DFT results

[SCAN] KNa₃Te₂O₆ in P3̄ (remark: doubtful: the cell and its end members may not have kept one structure): enthalpy of mixing ΔH_mix from the P3̄ end members K₂TeO₃ and Na₂TeO₃ = 28.44 meV atom⁻¹